DFT-r2SCAN gives the (301) surface of CaCu3Rh4O12 in Im-3 a surface energy γ of 1.54 J/m^2.

AFQMC on cohesion (against r2SCAN) predicts that alpha-Sr3(PO4)2 in R-3m has an AFQMC correction to the cohesive energy of -0.05 eV/atom.

DFT-r2SCAN gives Ta6Fe16Ge7 in Fm-3m a density of 10.71 g/cm^3, a ΔE vs. competing phases of 106 meV per atom, an atomisation energy per atom of 5.24 eV/atom and a DOS at the Fermi level of 0.61 per eV per atom.

DFT-r2SCAN predicts that Y2Se3 in Fddd has a rigidity modulus of 28.2 GPa and an elastic modulus of 70 GPa.

r2SCAN+rVV10 predicts that MgHgSe2 in Pmn21 has a density of 5.79 g/cm^3, a ΔE vs. competing phases of 35 meV per atom and an atomisation energy per atom of 2.82 eV/atom.

rev-vdW-DF2 gives monoclinic SiBrCl2 in #12 a cell volume per atom of 30.5 Å³/atom.

r2SCAN+rVV10 gives triclinic NaKS2O7 in #2 a total magnetic moment per atom of 0.00 μB/atom.

DFT-r2SCAN gives a hexagonal Cu2Ta(11-20) slab in #191 a surface energy γ of 2.47 J/m^2.

r2SCAN+U gives perovskite MnRbF3 in #221 a largest local moment of 4.26 Bohr magnetons, a magnetisation μ0M of 0.00 T and an E(lowest non-FM order) − E(FM) of -29 meV per magnetic atom.

r2SCAN+rVV10 gives half-Heusler ScPtSb in F-43m a cell volume per atom of 21.1 Å³/atom.

DFT-r2SCAN predicts that FePt5 in Cmmm has a theoretical energy gap of 0.00 eV.

DFT-r2SCAN gives trigonal IrRuNiBa3O9 in #164 a total magnetic moment per atom of 0.07 μB/atom.

DFT-r2SCAN predicts that tetragonal NbSiO4 in #141 has a rigidity modulus of 87 GPa and an elastic modulus of 230 GPa.

r2SCAN+U predicts that monoclinic MoTaO5 in #15 has a cell volume per atom of 12.1 Å³/atom.

G0W0 from r2SCAN (with r2SCAN's spin-orbit coupling added) gives monoclinic ordered CdSiAs0.5P1.5 in #5 a theoretical minimum direct band gap (G0W0+SOC) of 2.02 eV and a theoretical energy difference between the lowest direct and fundamental quasiparticle gaps (G₀W₀ including spin–orbit coupling) of 0.00 eV.

DFT-r2SCAN gives the (01-12) surface of MnCo2Ga4 in R-3m a surface energy γ of 1.54 J/m^2.